DFT results

Q: What does r²SCAN+D3(BJ) give for Bi replacing Hg (Bi_Hg) in stannite Cu2HgSiTe4 (on 1 of 5 sublattice sites) (remark: doubtful: it includes the strain energy of another functional's geometry)?
A: The substitution energy E_sub is 1.23 eV.

Q: What does DFT (r2SCAN) give for a neutral S interstitial (S_i) in AuCu2GaS4 in I-42m (32-atom cell, μi = μi(pure element))?
A: The ΔEf is 1.31 eV.

Q: What does rVV10 give for vanadium replacing Nb in ZrNbTe4 in P-3m1 (on 1 of 4 sublattice sites)?
A: The average DOS within approximately ±0.4 eV of the Fermi level is 0.527 states/eV per atom, the spin polarization ratio near the Fermi energy is 9.49 %, the total spin magnetic moment of the cell is 2.602 Bohr magnetons and the largest atomic spin magnetic moment is 1.863 Bohr magnetons.

Task: estimate the hybrid DFT (HSE06) result for a neutral Y monovacancy (V_Y) in Y12Ni6Sn in Im-3 (38-atom cell, μi = μi(pure element)) (remark: doubtful: it includes the strain energy of another functional's geometry).
Answer: ΔEf 2.77 eV

Task: estimate the HSE12 result for a neutral interstitial O atom (O_i) in FeIr2 in P2_1/m (24-site supercell).
Answer: average DOS within approximately ±0.4 eV of the Fermi level 0.449 states/eV per atom, spin polarization ratio near the Fermi energy -4.82 %, total spin magnetic moment of the cell 1.891 Bohr magnetons and largest atomic spin magnetic moment 3.618 Bohr magnetons

Q: What does DFT (r2SCAN) give for Cl substituting for S (site 4 of 4) in Pt5S4Se3Te3 in P1 (1 in 8)?
A: The average DOS within approximately ±0.4 eV of the Fermi level is 0.270 states/eV per atom.

Q: What does DFT (r2SCAN) give for ScAlGe in C2/m?
A: The a-axis length is 10.21 Å, the unit-cell edge length b is 3.949 Å, the unit cell dimension c is 6.636 Å, the ρ is 4.435 g cm⁻³, the average nearest-neighbor distance is 2.648 Å and the lattice angle β of the conventional cell is 126.0 °.

Task: estimate the r²SCAN+D3(BJ)+SOC result for the (11-20) surface of Ga4NP2As in P3m1 (film thickness 5.6 Å).
Answer: calculated Eg^dir 1.274 eV